Relaxed structures from a DFT study of these cases:
- interstitial C in NiAl (Pm-3m)
- off-center C on Ni's site in NiAl (Pm-3m)
- the rearranged defect that began as C on Al's site in NiAl (Pm-3m)

They can include metastable forms and reference structures, such as a clean host or a free molecule. Learned potentials proposed many of the starting structures, and made any amorphous part.

A periodic cell (Al108CNi108), relaxed in r2SCAN:
217
Lattice="8.5921 8.5921 8.5921 -8.5921 8.5921 -8.5921 -8.5921 -8.5921 8.5921" pbc="T T T"
Ni -8.592 5.777 -5.758
Al -10.017 4.323 -4.322
Al -7.167 4.323 -4.322
Al -4.296 4.295 -4.297
Al -7.148 7.194 -4.33
Al -7.093 10.024 -4.31
Ni -14.287 2.865 -2.854
Ni -2.897 2.865 -2.854
Ni -5.743 5.749 -2.885
Ni -8.592 5.766 -2.902
Ni -5.695 8.591 -2.874
Ni -5.695 11.457 -2.874
Ni -2.849 5.707 -2.843
Al -12.838 4.319 -1.455
Al -10.002 4.322 -1.458
Al -7.183 4.322 -1.458
Al -4.346 4.319 -1.455
Al -7.167 7.187 -1.459
Al -7.152 10.024 -1.456
Al -15.685 1.432 -1.418
Al -1.499 1.432 -1.418
Al -1.444 4.262 -1.398
Al -1.425 7.134 -1.406
Al -4.296 7.161 -1.431
Al -4.28 10.024 -1.427
Al -1.423 10.024 -1.406
Al -1.425 12.915 -1.406
Ni -14.179 2.896 -0.032
Ni -11.399 2.888 -0.024
Ni -8.592 2.882 -0.017
Ni -5.786 2.888 -0.024
Ni -3.005 2.896 -0.032
Ni -2.897 5.719 -0.001
Ni 0 5.68 0.03
Ni -11.422 5.755 -0.012
Ni -8.592 5.764 -0.014
Ni -5.762 5.755 -0.012
Ni -5.732 8.599 -0.013
Ni -2.86 8.579 0.007
Ni 0 8.575 0.019
Ni -5.732 11.449 -0.013
Ni -2.86 11.469 0.007
Ni 0 11.473 0.019
Ni 0 14.369 0.03
Ni 0 0.053 0.053
Ni 0 2.811 0.053
Al -15.685 -1.418 1.432
Al -1.499 -1.418 1.432
Al -15.321 1.432 1.432
Al -12.732 1.432 1.432
Al -9.987 1.432 1.432
Al -7.198 1.432 1.432
Al -4.453 1.432 1.432
Al -1.863 1.432 1.432
C 0 1.432 1.432
Al -12.82 4.317 1.432
Al -9.999 4.321 1.432
Al -7.185 4.321 1.432
Al -4.364 4.317 1.432
Al -1.499 4.282 1.432
Al -1.44 7.136 1.432
Al -7.17 7.186 1.432
Al -4.312 7.165 1.432
Al -4.296 10.024 1.432
Al -1.433 10.024 1.432
Al 1.433 10.024 1.432
Al -1.44 12.912 1.432
Ni 0 0.053 2.811
Ni 0 2.811 2.811
Ni 0 5.68 2.834
Ni 0 8.575 2.845
Ni 0 11.473 2.845
Ni -14.287 -2.854 2.865
Ni -2.897 -2.854 2.865
Ni -14.179 -0.032 2.896
Ni -11.399 -0.024 2.888
Ni -8.592 -0.017 2.882
Ni -5.786 -0.024 2.888
Ni -3.005 -0.032 2.896
Ni -14.179 2.896 2.896
Ni -11.399 2.888 2.888
Ni -8.592 2.882 2.882
Ni -5.786 2.888 2.888
Ni -3.005 2.896 2.896
Ni -2.897 5.719 2.865
Ni -11.422 5.755 2.876
Ni -8.592 5.764 2.878
Ni -5.762 5.755 2.876
Ni -5.732 8.599 2.877
Ni -2.86 8.579 2.857
Ni -5.732 11.449 2.877
Ni -2.86 11.469 2.857
Al -10.017 -4.322 4.323
Al -7.167 -4.322 4.323
Al -4.296 -4.297 4.295
Al -12.838 -1.455 4.319
Al -10.002 -1.458 4.322
Al -7.183 -1.458 4.322
Al -4.346 -1.455 4.319
Al -1.444 -1.398 4.262
Al -12.82 1.432 4.317
Al -9.999 1.432 4.321
Al -7.185 1.432 4.321
Al -4.364 1.432 4.317
Al -1.499 1.432 4.282
Al -12.838 4.319 4.319
Al -10.002 4.322 4.322
Al -7.183 4.322 4.322
Al -4.346 4.319 4.319
Al -1.444 4.262 4.262
Al 1.444 4.262 4.262
Al -1.425 7.134 4.27
Al 1.425 7.134 4.27
Al -7.167 7.187 4.323
Al -4.296 7.161 4.295
Al 4.296 7.161 4.295
Al -7.152 10.024 4.32
Al -4.28 10.024 4.291
Al -1.423 10.024 4.27
Al 1.423 10.024 4.27
Al 4.28 10.024 4.291
Ni -5.743 -2.885 5.749
Ni -2.849 -2.843 5.707
Ni -2.897 -0.001 5.719
Ni 0 0.03 5.68
Ni 0 2.834 5.68
Ni -2.897 2.865 5.719
Ni -5.743 5.749 5.749
Ni -2.849 5.707 5.707
Ni 0 5.69 5.69
Ni 2.849 5.707 5.707
Ni 5.743 5.749 5.749
Ni -5.695 8.591 5.738
Ni -2.83 8.58 5.701
Ni 0 8.579 5.692
Ni 2.83 8.58 5.701
Ni 5.695 8.591 5.738
Ni -2.83 11.468 5.701
Ni 0 11.47 5.692
Ni 2.83 11.468 5.701
Ni -8.592 -5.758 5.777
Ni -8.592 -2.902 5.766
Ni -11.422 -0.012 5.755
Ni -8.592 -0.014 5.764
Ni -5.762 -0.012 5.755
Ni -11.422 2.876 5.755
Ni -8.592 2.878 5.764
Ni -5.762 2.876 5.755
Ni -8.592 5.766 5.766
Al -1.425 -1.406 7.134
Al -1.44 1.432 7.136
Al -1.425 4.27 7.134
Al 1.425 4.27 7.134
Al -4.246 7.138 7.138
Al -1.41 7.134 7.134
Al 1.41 7.134 7.134
Al 4.246 7.138 7.138
Al -4.228 10.024 7.139
Al -1.407 10.024 7.135
Al 1.407 10.024 7.135
Al 4.228 10.024 7.139
Al -7.148 -4.33 7.194
Al -7.167 -1.459 7.187
Al -4.296 -1.431 7.161
Al -7.17 1.432 7.186
Al -4.312 1.432 7.165
Al -7.167 4.323 7.187
Al -4.296 4.295 7.161
Al 4.296 4.295 7.161
Al -7.148 7.194 7.194
Al 7.148 7.194 7.194
Ni -5.695 -2.874 8.591
Ni -5.732 -0.013 8.599
Ni -2.86 0.007 8.579
Ni 0 0.019 8.575
Ni 0 2.845 8.575
Ni -5.732 2.877 8.599
Ni -2.86 2.857 8.579
Ni -5.695 5.738 8.591
Ni -2.83 5.701 8.58
Ni 0 5.692 8.579
Ni 2.83 5.701 8.58
Ni 5.695 5.738 8.591
Ni -5.587 8.56 8.56
Ni -2.806 8.568 8.568
Ni 0 8.575 8.575
Ni 2.806 8.568 8.568
Ni 5.587 8.56 8.56
Al -7.093 -4.31 10.024
Al -7.152 -1.456 10.024
Al -4.28 -1.427 10.024
Al -1.423 -1.406 10.024
Al -4.296 1.432 10.024
Al -1.433 1.432 10.024
Al 1.433 1.432 10.024
Al -7.152 4.32 10.024
Al -4.28 4.291 10.024
Al -1.423 4.27 10.024
Al 1.423 4.27 10.024
Al 4.28 4.291 10.024
Al -4.228 7.139 10.024
Al -1.407 7.135 10.024
Al 1.407 7.135 10.024
Al 4.228 7.139 10.024
Ni -5.732 -0.013 11.449
Ni -5.732 2.877 11.449
Ni -5.695 -2.874 11.457
Ni -2.86 0.007 11.469
Ni 0 0.019 11.473
Ni 0 2.845 11.473
Ni -2.86 2.857 11.469
Ni -2.83 5.701 11.468
Ni 0 5.692 11.47
Ni 2.83 5.701 11.468
Al -1.425 -1.406 12.915
Al -1.44 1.432 12.912
Ni 0 0.03 14.369

A periodic cell (Al108CNi108), relaxed in r2SCAN:
217
Lattice="8.5921 8.5921 8.5921 -8.5921 8.5921 -8.5921 -8.5921 -8.5921 8.5921" pbc="T T T"
Ni -8.592 5.708 -5.683
Ni -5.753 5.753 -5.718
Ni -5.708 8.592 -5.683
Al -10.024 4.289 -4.281
Al -7.16 4.289 -4.281
Al -4.307 4.307 -4.305
Al -4.289 7.16 -4.281
Al -4.289 10.024 -4.281
Al -7.123 7.123 -4.213
Ni -11.458 2.866 -2.864
Ni -8.592 2.863 -2.853
Ni -5.726 2.866 -2.864
Ni -2.866 5.726 -2.864
Ni -2.863 8.592 -2.853
Ni -2.866 11.458 -2.864
Ni -8.592 5.7 -2.829
Ni -5.71 5.71 -2.828
Ni -5.7 8.592 -2.829
Al -10.032 4.283 -1.415
Al -7.152 4.283 -1.415
Al -4.285 4.285 -1.423
Al -7.151 7.151 -1.407
Al -4.283 7.152 -1.415
Al -4.283 10.032 -1.415
Ni -11.473 2.849 0.007
Ni -5.712 2.849 0.007
Ni -2.839 2.839 -0.01
Ni -8.592 2.859 0.007
Ni -8.592 5.714 0.009
Ni -5.717 5.717 0.014
Ni -2.849 5.712 0.007
Ni -5.714 8.592 0.009
Ni -2.859 8.592 0.007
Ni -2.849 11.473 0.007
Al -12.899 -1.412 1.432
Al -10.024 -1.429 1.432
Al -7.16 -1.429 1.432
Al -4.286 -1.412 1.432
C 0 0 1.432
Al -12.899 1.412 1.432
Al -10.024 1.429 1.432
Al -7.16 1.429 1.432
Al -4.286 1.412 1.432
Al -1.444 1.444 1.432
Al -10.032 4.285 1.432
Al -7.152 4.285 1.432
Al -4.277 4.277 1.432
Al -1.412 4.286 1.432
Al 1.412 4.286 1.432
Al -7.162 7.162 1.432
Al -4.285 7.152 1.432
Al -1.429 7.16 1.432
Al 1.429 7.16 1.432
Al -4.285 10.032 1.432
Al -1.429 10.024 1.432
Al 1.429 10.024 1.432
Al -1.412 12.899 1.432
Al 1.412 12.899 1.432
Ni -5.717 5.717 2.85
Ni -8.592 -2.859 2.857
Ni -11.473 -2.849 2.857
Ni -5.712 -2.849 2.857
Ni -2.839 -2.839 2.874
Ni -11.443 0 2.868
Ni -8.592 0 2.866
Ni -5.742 0 2.868
Ni -2.884 0 2.909
Ni -11.473 2.849 2.857
Ni -5.712 2.849 2.857
Ni -2.839 2.839 2.874
Ni 2.839 2.839 2.874
Ni -8.592 2.859 2.857
Ni 0 2.884 2.909
Ni -8.592 5.714 2.855
Ni -2.849 5.712 2.857
Ni 0 5.742 2.868
Ni 2.849 5.712 2.857
Ni -5.714 8.592 2.855
Ni -2.859 8.592 2.857
Ni 0 8.592 2.866
Ni 2.859 8.592 2.857
Ni 0 11.443 2.868
Ni -2.849 11.473 2.857
Ni 2.849 11.473 2.857
Ni 0 0 3.226
Al -4.285 -4.285 4.287
Al -10.025 -1.431 4.297
Al -7.16 -1.431 4.297
Al -4.303 -1.432 4.311
Al -10.025 1.431 4.297
Al -7.16 1.431 4.297
Al -4.303 1.432 4.311
Al -10.032 4.283 4.279
Al -7.152 4.283 4.279
Al -4.285 4.285 4.287
Al -1.432 4.303 4.311
Al 1.432 4.303 4.311
Al 4.285 4.285 4.287
Al -7.151 7.151 4.271
Al -4.283 7.152 4.279
Al -1.431 7.16 4.297
Al 1.431 7.16 4.297
Al -4.283 10.032 4.279
Al -1.431 10.025 4.297
Al 1.431 10.025 4.297
Al -1.469 -1.469 4.38
Al -1.469 1.469 4.38
Al 1.469 1.469 4.38
Ni -8.592 -2.863 5.717
Ni -5.726 -2.866 5.728
Ni -8.592 0 5.728
Ni -5.729 0 5.739
Ni -8.592 2.863 5.717
Ni -5.726 2.866 5.728
Ni -8.592 5.7 5.693
Ni -5.71 5.71 5.692
Ni -2.866 5.726 5.728
Ni 0 5.729 5.739
Ni 2.866 5.726 5.728
Ni -5.7 8.592 5.693
Ni -2.863 8.592 5.717
Ni 0 8.592 5.728
Ni 2.863 8.592 5.717
Ni -2.882 -2.882 5.764
Ni -2.893 0 5.763
Ni 0 0 5.767
Ni -2.882 2.882 5.764
Ni 0 2.893 5.763
Ni 2.882 2.882 5.764
Al -10.024 -4.289 7.145
Al -7.16 -4.289 7.145
Al -10.024 4.289 7.145
Al -7.16 4.289 7.145
Al -7.123 7.123 7.077
Al -4.289 7.16 7.145
Al 4.289 7.16 7.145
Al -4.289 10.024 7.145
Al 4.289 10.024 7.145
Al -4.307 -4.307 7.17
Al -10.023 -1.433 7.159
Al -7.161 -1.433 7.159
Al -4.309 -1.44 7.177
Al -1.441 -1.441 7.185
Al -10.023 1.433 7.159
Al -7.161 1.433 7.159
Al -4.309 1.44 7.177
Al -1.441 1.441 7.185
Al 1.441 1.441 7.185
Al -4.307 4.307 7.17
Al -1.44 4.309 7.177
Al 1.44 4.309 7.177
Al 4.307 4.307 7.17
Al -1.433 7.161 7.159
Al 1.433 7.161 7.159
Al -1.433 10.023 7.159
Al 1.433 10.023 7.159
Ni -8.592 -5.708 8.547
Ni -8.592 5.708 8.547
Ni -5.708 8.592 8.547
Ni 5.708 8.592 8.547
Ni -5.753 -5.753 8.582
Ni -8.592 -2.85 8.589
Ni -5.743 -2.88 8.599
Ni -2.875 -2.875 8.606
Ni -8.592 0 8.59
Ni -5.734 0 8.599
Ni -2.879 0 8.601
Ni 0 0 8.566
Ni -8.592 2.85 8.589
Ni -5.743 2.88 8.599
Ni -2.875 2.875 8.606
Ni 0 2.879 8.601
Ni 2.875 2.875 8.606
Ni -2.88 5.743 8.599
Ni 0 5.734 8.599
Ni 2.88 5.743 8.599
Ni -5.753 5.753 8.582
Ni 5.753 5.753 8.582
Ni -2.85 8.592 8.589
Ni 0 8.592 8.59
Ni 2.85 8.592 8.589
Al -7.148 -7.148 10.024
Al -4.315 -4.315 10.024
Al -4.307 -1.44 10.024
Al -1.43 -1.43 10.024
Al -4.307 1.44 10.024
Al -1.43 1.43 10.024
Al 1.43 1.43 10.024
Al -4.315 4.315 10.024
Al -1.44 4.307 10.024
Al 1.44 4.307 10.024
Al 4.315 4.315 10.024
Al -7.148 7.148 10.024
Al 7.148 7.148 10.024
Ni -2.875 -2.875 11.442
Ni -2.879 0 11.447
Ni -2.875 2.875 11.442
Ni 0 2.879 11.447
Ni 2.875 2.875 11.442
Ni 0 0 11.482
Al -4.309 -1.44 12.871
Al -1.441 -1.441 12.863
Al -4.309 1.44 12.871
Al -1.441 1.441 12.863
Al 1.441 1.441 12.863
Al -1.44 4.309 12.871
Al 1.44 4.309 12.871
Ni -2.882 -2.882 14.284
Ni -2.893 0 14.285
Ni 0 0 14.281
Ni -2.882 2.882 14.284
Ni 0 2.893 14.285
Ni 2.882 2.882 14.284
Al -1.469 -1.469 15.669
Al -1.469 1.469 15.669
Al 1.469 1.469 15.669
Ni 0 0 16.823

A periodic cell (Al108CNi107), relaxed in r2SCAN:
216
Lattice="8.5921 8.5921 8.5921 -8.5921 8.5921 -8.5921 -8.5921 -8.5921 8.5921" pbc="T T T"
Al -7.186 7.205 -7.186
Ni -5.771 8.603 -5.771
Al -10.025 4.294 -4.294
Al -7.159 4.294 -4.294
Al -4.303 4.304 -4.303
Al -10.015 7.159 -4.294
Al -7.169 7.159 -4.294
Al -4.312 7.165 -4.312
Al -4.306 10.019 -4.306
Ni -11.454 2.87 -2.869
Ni -5.73 2.87 -2.869
Ni -2.865 2.875 -2.865
Ni -8.592 5.724 -2.851
Ni -5.732 5.734 -2.872
Ni -2.871 5.737 -2.871
Ni -5.732 8.588 -2.871
Ni -2.87 8.586 -2.87
Ni -2.873 11.441 -2.873
Ni -2.833 14.333 -2.833
Al -1.453 12.849 -1.453
Al -12.873 1.45 -1.444
Al -10.021 1.435 -1.433
Al -7.163 1.435 -1.433
Al -4.311 1.45 -1.444
Al -1.412 1.435 -1.412
Al -10.026 4.297 -1.432
Al -7.158 4.297 -1.432
Al -4.295 4.3 -1.433
Al -1.439 4.306 -1.439
Al -7.16 7.161 -1.429
Al -4.299 7.16 -1.436
Al -1.429 7.162 -1.429
Al -4.302 10.018 -1.438
Al -1.437 10.016 -1.437
Ni -14.224 0.048 0
Ni -11.449 0.006 0
Ni -8.592 0.005 0
Ni -5.735 0.006 0
Ni -2.961 0.048 0
Ni -14.331 2.85 0
Ni -2.853 2.85 0
Ni -11.456 2.873 0
Ni -8.592 2.87 0
Ni -5.729 2.873 0
Ni 0 2.891 0
Ni -8.592 5.723 0
Ni -5.726 5.729 0
Ni -2.868 5.731 0
Ni 0 5.703 0
Ni -5.725 8.589 0
Ni -2.872 8.593 0
Ni 0 8.618 0
Ni -2.882 11.441 0
Ni -5.725 11.454 0
Ni 0 11.457 0
Ni 0 14.092 0
Ni -2.876 14.306 0
C 0 16.027 0
Al -10.021 -1.431 1.432
Al -7.163 -1.431 1.432
Al -1.406 -1.387 1.406
Al -12.873 1.45 1.444
Al -10.021 1.435 1.433
Al -7.163 1.435 1.433
Al -4.311 1.45 1.444
Al -1.412 1.435 1.412
Al 1.412 1.435 1.412
Al -10.026 4.297 1.432
Al -7.158 4.297 1.432
Al -4.295 4.3 1.433
Al -1.439 4.306 1.439
Al 1.439 4.306 1.439
Al -7.16 7.161 1.429
Al -4.299 7.16 1.436
Al -1.429 7.162 1.429
Al 1.429 7.162 1.429
Al -4.302 10.018 1.438
Al -1.437 10.016 1.437
Al 1.437 10.016 1.437
Al -1.453 12.849 1.453
Al 1.453 12.849 1.453
Ni -2.822 0.011 2.822
Ni -2.833 14.333 2.833
Ni 2.833 14.333 2.833
Ni -11.464 -2.859 2.86
Ni -8.592 -2.863 2.866
Ni -5.72 -2.859 2.86
Ni -11.463 -0.004 2.86
Ni -8.592 -0.003 2.867
Ni -5.721 -0.004 2.86
Ni 0 2.85 2.853
Ni -11.454 2.87 2.869
Ni -8.592 2.862 2.867
Ni -5.73 2.87 2.869
Ni -2.865 2.875 2.865
Ni 2.865 2.875 2.865
Ni -8.592 5.724 2.851
Ni -5.732 5.734 2.872
Ni -2.871 5.737 2.871
Ni 0 5.731 2.868
Ni 2.871 5.737 2.871
Ni -5.732 8.588 2.871
Ni -2.87 8.586 2.87
Ni 0 8.593 2.872
Ni 2.87 8.586 2.87
Ni -2.873 11.441 2.873
Ni 0 11.441 2.882
Ni 2.873 11.441 2.873
Ni 0 14.306 2.876
Ni 0 0.048 2.961
Al -10.025 -4.292 4.297
Al -7.159 -4.292 4.297
Al -4.289 -4.288 4.289
Al -10.028 -1.433 4.293
Al -7.157 -1.433 4.293
Al -4.28 -1.427 4.28
Al -10.03 1.426 4.29
Al -7.154 1.426 4.29
Al -4.286 1.427 4.286
Al -1.444 1.45 4.311
Al 1.444 1.45 4.311
Al -10.025 4.294 4.294
Al -7.159 4.294 4.294
Al -4.303 4.304 4.303
Al -1.433 4.3 4.295
Al 1.433 4.3 4.295
Al 4.303 4.304 4.303
Al -10.015 7.159 4.294
Al -7.169 7.159 4.294
Al -4.312 7.165 4.312
Al -1.436 7.16 4.299
Al 1.436 7.16 4.299
Al 4.312 7.165 4.312
Al -4.306 10.019 4.306
Al -1.438 10.018 4.302
Al 1.438 10.018 4.302
Al 4.306 10.019 4.306
Ni -5.727 -5.717 5.727
Ni -8.592 -2.861 5.724
Ni -5.721 -2.855 5.721
Ni -2.86 -2.859 5.72
Ni -8.592 0.001 5.72
Ni -5.722 -0.006 5.722
Ni -2.86 -0.004 5.721
Ni 0 0.006 5.735
Ni -8.592 2.849 5.71
Ni -5.719 2.849 5.719
Ni -2.869 2.87 5.73
Ni 0 2.873 5.729
Ni 2.869 2.87 5.73
Ni -8.592 5.714 5.716
Ni -2.872 5.734 5.732
Ni 0 5.729 5.726
Ni 2.872 5.734 5.732
Ni -2.871 8.588 5.732
Ni 0 8.589 5.725
Ni 2.871 8.588 5.732
Ni 0 11.454 5.725
Ni -5.759 5.741 5.759
Ni -5.771 8.603 5.771
Ni 5.771 8.603 5.771
Al -7.139 4.257 7.139
Al -7.18 -7.157 7.18
Al -7.154 -4.286 7.154
Al -4.297 -4.292 7.159
Al -7.163 -1.43 7.163
Al -4.293 -1.433 7.157
Al -1.432 -1.431 7.163
Al -7.156 1.424 7.156
Al -4.29 1.426 7.154
Al -1.433 1.435 7.163
Al 1.433 1.435 7.163
Al -4.294 4.294 7.159
Al -1.432 4.297 7.158
Al 1.432 4.297 7.158
Al 4.294 4.294 7.159
Al -7.186 7.205 7.186
Al -4.294 7.159 7.169
Al -1.429 7.161 7.16
Al 1.429 7.161 7.16
Al 4.294 7.159 7.169
Al 7.186 7.205 7.186
Ni -5.724 -2.861 8.592
Ni -2.866 -2.863 8.592
Ni -5.72 0.001 8.592
Ni -2.867 -0.003 8.592
Ni 0 0.005 8.592
Ni -5.71 2.849 8.592
Ni -2.867 2.862 8.592
Ni 0 2.87 8.592
Ni -5.716 5.714 8.592
Ni -2.851 5.724 8.592
Ni 0 5.723 8.592
Ni 2.851 5.724 8.592
Al -4.297 -4.292 10.025
Al -4.293 -1.433 10.028
Al -1.432 -1.431 10.021
Al -4.29 1.426 10.03
Al -1.433 1.435 10.021
Al 1.433 1.435 10.021
Al -4.294 4.294 10.025
Al -1.432 4.297 10.026
Al 1.432 4.297 10.026
Al 4.294 4.294 10.025
Al -4.294 7.159 10.015
Al 4.294 7.159 10.015
Ni 0 0.006 11.449
Ni -2.86 -2.859 11.464
Ni -2.86 -0.004 11.463
Ni -2.869 2.87 11.454
Ni 0 2.873 11.456
Ni 2.869 2.87 11.454
Al -1.444 1.45 12.873
Al 1.444 1.45 12.873
Ni 0 0.048 14.224
Ni 0 2.85 14.331

A periodic cell (Al107CNi108), relaxed in r2SCAN:
216
Lattice="8.5921 8.5921 8.5921 -8.5921 8.5921 -8.5921 -8.5921 -8.5921 8.5921" pbc="T T T"
Ni -8.553 8.568 -8.553
Ni -6.763 9.495 -6.763
Al -4.35 9.99 -4.35
Al -4.275 4.274 -4.275
Al -10.039 7.117 -4.279
Al -7.123 7.163 -4.345
Al -4.328 7.171 -4.328
Al -7.131 9.941 -4.323
Ni -8.586 5.713 -2.861
Ni -5.724 5.73 -2.88
Ni -2.863 5.726 -2.863
Ni -8.575 8.562 -2.881
Ni -2.899 8.594 -2.899
Ni -5.745 11.435 -2.903
Ni -2.891 11.447 -2.891
Ni -11.481 2.864 -2.839
Ni -8.602 2.858 -2.839
Ni -5.719 2.86 -2.841
Ni -2.833 2.858 -2.833
Ni -5.725 8.57 -2.829
Al -1.454 10.029 -1.454
Al -12.901 1.424 -1.415
Al -10.044 1.429 -1.412
Al -7.161 1.433 -1.416
Al -4.278 1.434 -1.413
Al -1.398 1.421 -1.398
Al -10.04 4.288 -1.417
Al -7.156 4.293 -1.424
Al -4.283 4.293 -1.423
Al -1.406 4.295 -1.406
Al -7.163 7.14 -1.429
Al -4.292 7.148 -1.432
Al -10.02 7.154 -1.436
Al -1.45 7.185 -1.45
Al -4.307 10.03 -1.445
Al -1.444 12.873 -1.444
Al -1.415 15.744 -1.415
Ni -8.603 -0.005 0.003
Ni -5.723 -0.003 0.003
Ni -11.493 2.85 0.027
Ni -8.597 2.863 0.009
Ni -5.724 2.862 0.01
Ni -2.837 2.863 0.019
Ni -8.601 5.719 0.005
Ni -5.72 5.72 0.003
Ni -2.854 5.737 0.001
Ni -0.017 5.813 -0.017
Ni -8.589 8.587 -0.011
Ni -5.73 8.587 -0.024
Ni -2.881 8.607 -0.009
Ni -0.016 8.624 -0.016
Ni -0.012 11.439 -0.012
Ni -2.882 11.454 -0.007
Ni -2.872 14.3 -0.009
Ni -0.001 14.283 -0.001
Ni 0.09 2.812 0.09
Al -10.034 1.428 1.428
Al -7.161 1.425 1.434
Al -4.286 1.424 1.434
Al -1.43 1.384 1.435
C 1.431 2.574 1.431
Al -10.042 4.293 1.434
Al -7.162 4.294 1.432
Al -4.283 4.296 1.431
Al -1.416 4.324 1.435
Al 1.424 4.572 1.424
Al -7.159 7.156 1.432
Al -4.298 7.163 1.432
Al -1.446 7.198 1.43
Al 1.436 7.251 1.436
Al -7.158 10.017 1.431
Al -4.312 10.023 1.432
Al -1.451 10.034 1.431
Al 1.433 10.04 1.433
Al -1.441 12.869 1.435
Al 1.429 12.857 1.429
Al -1.438 15.706 1.425
Al 1.443 15.694 1.443
Al -12.937 -1.429 1.469
Al -12.915 1.349 1.461
Ni -11.495 2.843 2.847
Ni 0.099 2.782 2.775
Ni -2.838 2.862 2.845
Ni 2.808 2.939 2.808
Ni -11.472 -2.862 2.868
Ni -8.589 -2.872 2.872
Ni -0.102 -0.094 2.897
Ni -11.421 -0.022 2.867
Ni -8.616 -0.005 2.862
Ni -5.72 -0.005 2.861
Ni -2.847 -0.028 2.868
Ni -8.602 2.863 2.853
Ni -5.723 2.863 2.853
Ni -8.601 5.724 2.861
Ni -5.72 5.719 2.861
Ni -2.852 5.737 2.865
Ni -0.02 5.819 2.88
Ni 2.884 5.775 2.884
Ni -8.589 8.589 2.869
Ni -5.731 8.587 2.873
Ni -2.879 8.606 2.872
Ni -0.016 8.63 2.879
Ni 2.881 8.636 2.881
Ni -0.013 11.441 2.875
Ni -2.888 11.452 2.872
Ni 2.878 11.451 2.878
Ni 2.876 14.228 2.876
Ni -2.879 14.292 2.869
Ni 0.006 14.284 2.877
Al -10.015 -4.299 4.309
Al -7.161 -4.297 4.309
Al -4.312 -4.306 4.313
Al -10.024 -1.444 4.301
Al -7.16 -1.429 4.294
Al -4.297 -1.439 4.296
Al -10.037 1.438 4.286
Al -7.161 1.431 4.28
Al -4.281 1.431 4.28
Al -1.415 1.424 4.283
Al -10.042 4.287 4.282
Al -7.163 4.288 4.284
Al -4.279 4.287 4.28
Al -1.396 4.284 4.263
Al 1.423 4.337 4.299
Al 4.285 4.301 4.285
Al -7.159 7.147 4.295
Al -10.02 7.158 4.301
Al -4.296 7.153 4.295
Al -1.444 7.184 4.308
Al 1.437 7.196 4.307
Al 4.308 7.184 4.308
Al -7.158 10.016 4.306
Al -4.313 10.023 4.311
Al -1.451 10.034 4.315
Al 1.432 10.033 4.316
Al 4.318 10.032 4.318
Al -1.444 12.872 4.31
Al 1.427 12.863 4.312
Ni -8.591 -2.855 5.738
Ni -5.727 -2.855 5.741
Ni -2.88 -2.881 5.744
Ni -8.602 0.015 5.711
Ni -5.72 0.014 5.713
Ni -2.853 0 5.719
Ni 0.027 2.85 5.691
Ni -8.599 2.862 5.71
Ni -5.72 2.86 5.705
Ni -2.839 2.864 5.703
Ni -8.601 5.708 5.72
Ni -5.723 5.7 5.713
Ni -2.849 5.711 5.712
Ni -0.005 5.743 5.72
Ni 2.868 5.746 5.727
Ni 5.727 5.728 5.727
Ni -8.59 8.573 5.737
Ni -5.724 8.564 5.745
Ni -2.873 8.592 5.739
Ni -0.008 8.605 5.745
Ni 2.873 8.608 5.749
Ni 5.749 8.594 5.749
Ni -8.573 -5.729 5.755
Ni -5.747 -5.731 5.754
Al -7.162 -1.394 7.146
Al -4.284 -1.408 7.148
Al -7.161 1.441 7.141
Al -4.277 1.442 7.141
Al -1.412 1.429 7.14
Al -4.282 4.28 7.148
Al -1.417 4.288 7.144
Al 1.434 4.293 7.143
Al 4.282 4.287 7.142
Al -4.279 7.117 7.146
Al -7.157 -4.268 7.176
Al -4.33 -4.308 7.196
Al 1.428 1.428 7.151
Al -7.158 4.277 7.151
Al -7.167 7.114 7.154
Al -1.436 7.154 7.164
Al 1.43 7.164 7.162
Al 4.301 7.158 7.164
Al -7.157 9.976 7.162
Ni -5.695 8.498 8.49
Ni -5.712 -2.774 8.572
Ni -2.872 -2.849 8.587
Ni -5.713 0.038 8.576
Ni -2.847 0.013 8.584
Ni -5.717 2.849 8.58
Ni -2.839 2.858 8.582
Ni 0.009 2.863 8.587
Ni 2.853 2.863 8.583
Ni -5.715 5.692 8.598
Ni -2.861 5.713 8.598
Ni 0.005 5.719 8.584
Ni 2.861 5.724 8.583
Ni -2.881 8.562 8.61
Ni 5.737 8.573 8.595
Ni -5.817 -5.81 8.691
Al -4.293 -4.255 10.015
Al -4.285 -1.396 10.029
Al -1.43 -1.428 10.022
Al -4.276 1.441 10.024
Al -1.416 1.433 10.023
Al -4.28 4.271 10.019
Al -1.424 4.293 10.028
Al 1.432 4.294 10.023
Al 4.284 4.288 10.021
Al -1.429 7.14 10.022
Al 4.295 7.147 10.025
Al 1.432 7.156 10.026
Ni -2.865 -2.846 11.46
Ni -2.843 0.016 11.465
Ni -2.841 2.86 11.465
Ni 0.01 2.862 11.46
Ni 2.853 2.863 11.461
Ni 2.861 5.719 11.464
Al -1.413 1.434 12.906
